Simulation summary

According to HSE06, an added P atom (bonded to 1 O at 1.63 Å and 2 Si at 2.31 Å; 0.4 Å into the Si from the Si/SiO2 interface at the channel's lower face) at a Si dangling bond (backed by two Si and one O) with P in place of the Si (charge 0; 0.4 Å into the Si from the Si/SiO2 interface at the channel's lower face) in a stack of HfO₂ on SiO₂/Si(001) (remark: one small model of the interface) has an intrinsic-atomic-orbital (IAO) charge of P (ground state) of 0.36 e.